Simulation summary

Mo2SeTe3 (Pm) was studied in r2SCAN+D3(BJ), where its V/N equals 24.9 Å³/atom.
The (001) surface plane of Mg6Pd5Sn (Immm) (13.3 Å thick) was studied in HSE06 hybrid DFT (remark: doubtful: it includes the strain energy of another functional's geometry), where its specific surface energy equals 1.14 J/m².
The (001) surface of Ir4InSe8 (F-43m) (15.9 Å film) was studied in DFT (PBEsol), where its DOS near EF (about ±0.2 eV) equals 0.475 states/eV per atom.
Co4Ni3 (P63/m) was studied in PET-OMat-S (machine-learned potential), where its polycrystalline shear modulus in the Voigt-Reuss-Hill approximation equals 93.89 GPa, its Young's modulus (Voigt–Reuss–Hill average) equals 238.8 GPa, its second-order elastic constant C11 equals 311.6 GPa, its second-order elastic constant C12 equals 119.2 GPa, its second-order elastic constant C13 equals 88.68 GPa and its second-order elastic constant C33 equals 352.2 GPa.
Ag3Cu2Al2 (R3m) was studied in PET-MAD-S 1.6 (machine-learned potential), where its polycrystalline shear modulus in the Voigt-Reuss-Hill approximation equals 35.14 GPa, its Young's modulus (Voigt–Reuss–Hill average) equals 94.28 GPa, its second-order elastic constant C11 equals 153.1 GPa, its second-order elastic constant C12 equals 79.03 GPa, its second-order elastic constant C13 equals 64.94 GPa and its second-order elastic constant C33 equals 168.7 GPa.
Within HISS, the (111) surface plane of La6In2N (Fm-3m) (5.8 Å thick) (remark: doubtful: it includes the strain energy of another functional's geometry) is found to have a specific surface energy of 0.80 J/m².
Within DFT (PBEsol), the (100) surface plane of Pd2CuAl (I4/mmm) (8.0 Å thick) is found to have a specific surface energy of 1.86 J/m².
Within r2SCAN meta-GGA, a neutral Ga interstitial in GaAlAs2 (P1) (24-atom cell) is found to have a largest displacement of a host atom of 0.174 Å.
The (010) surface plane of HgSnS (P21/m) (9.9 Å thick) was studied in HSEsol, where its calculated band gap equals 0.33 eV.
A neutral B interstitial in ScZnGa5 (P4/mmm) (28-atom cell) was studied in DFT (PBEsol), where its DOS near EF (about ±0.4 eV) equals 0.360 states/eV per atom.
A neutral vacant P site in La8As3P3N (R-3m) (30-atom cell, chemical potentials of the pure elements) was studied in PET-OMat-S (machine-learned potential), where its formation energy equals 3.46 eV.
GaAl3N2Sb2 (Cmm2) was studied in MS-B86bl, where its DOS near EF (about ±0.4 eV) equals 0.216 states/eV per atom.